First-principles data

crystal, space group, case, theory, remark, result
scandium monogermanide, Cmcm, "biaxial ε∥ = -1%, (100) plane", BLYP, -, average DOS within approximately ±0.2 eV of the Fermi level 0.516 states/eV per atom; average Fermi velocity 4.180 10⁵ m/s
Ga₂NAs, R3m, fixed Ga₂NP cell, PBEsol, -, average DOS within approximately ±0.2 eV of the Fermi level 0.127 states/eV per atom
In₂CO, P3m1, -, TPSS, -, average DOS within approximately ±0.2 eV of the Fermi level 0.191 states/eV per atom; average Fermi velocity 4.223 10⁵ m/s
Co₃Ni₃PdZn, P4mm, "-1.5% biaxial strain in (110), no Poisson relaxation", PBEsol, -, average DOS within approximately ±0.2 eV of the Fermi level 1.172 states/eV per atom; DOS spin polarization near EF -72.29 %; largest local magnetic moment (spin contribution) 1.700 Bohr magnetons; E_strained − E_unstrained 7.819 meV atom⁻¹; mean in-plane stress (negative in compression) -7.375 GPa
Ti3V2C2N3, R3m, +5.4% shear strain between [0001] and [1-100], r2SCAN, -, average DOS within approximately ±0.2 eV of the Fermi level 0.433 states/eV per atom; E_strained − E_unstrained 18.69 meV atom⁻¹; stress in shear 11.92 GPa
tin monophosphide, I4mm, "biaxial ε∥ = -1%, (001) plane", WC, -, average DOS within approximately ±0.2 eV of the Fermi level 0.242 states/eV per atom; average Fermi velocity 13.78 10⁵ m/s; E_strained − E_unstrained 3.030 meV atom⁻¹; mean in-plane stress (negative in compression) -2.183 GPa
VRuSi, F-43m, fixed VNiSi cell, PBEsol, -, average DOS within approximately ±0.2 eV of the Fermi level 1.317 states/eV per atom; average Fermi velocity 2.603 10⁵ m/s
ThPd, Pnma, -, r²SCAN+D3(BJ)+SOC, -, average DOS within approximately ±0.2 eV of the Fermi level 0.816 states/eV per atom
Ti₂V₂Si₃Ni, Pm, -, PBE, -, average DOS within approximately ±0.2 eV of the Fermi level 0.735 states/eV per atom
RuCoRh, I4mm, -, PBEsol, -, average DOS within approximately ±0.2 eV of the Fermi level 1.313 states/eV per atom; average Fermi velocity 3.691 10⁵ m/s; DOS spin polarization near EF 1.07 %; largest local magnetic moment (spin contribution) 0.681 Bohr magnetons; direction-averaged Drude plasma frequency 6.979 eV; unscreened plasma energy in the basal plane 7.497 eV
CaF2-type cobalt disilicide, -, "biaxial ε∥ = -1%, (001) plane", LDA, -, average DOS within approximately ±0.2 eV of the Fermi level 0.328 states/eV per atom; average Fermi velocity 7.742 10⁵ m/s; E_strained − E_unstrained 2.008 meV atom⁻¹; mean in-plane stress (negative in compression) -2.506 GPa
rock-salt TiN, Fm-3m, -, r²SCAN+rVV10, -, average DOS within approximately ±0.2 eV of the Fermi level 0.404 states/eV per atom; average Fermi velocity 7.378 10⁵ m/s
NiZnSn8, C222, -0.75% biaxial strain in the (100) plane, PBE, doubtful, average DOS within approximately ±0.2 eV of the Fermi level 0.507 states/eV per atom
alpha-tin, -, +1.6% [001] uniaxial strain, r2SCAN, -, average DOS within approximately ±0.2 eV of the Fermi level 0.034 states/eV per atom
Hf₄Zr₃Mn, Pmm2, -, PBE, -, average DOS within approximately ±0.2 eV of the Fermi level 0.993 states/eV per atom; DOS spin polarization near EF 9.64 %; largest local magnetic moment (spin contribution) 3.273 Bohr magnetons
CoCu, Cmmm, under an applied pressure of 5 GPa, vdW-DF-cx, -, average DOS within approximately ±0.2 eV of the Fermi level 1.018 states/eV per atom; average Fermi velocity 3.137 10⁵ m/s; DOS spin polarization near EF -66.52 %; largest local magnetic moment (spin contribution) 1.563 Bohr magnetons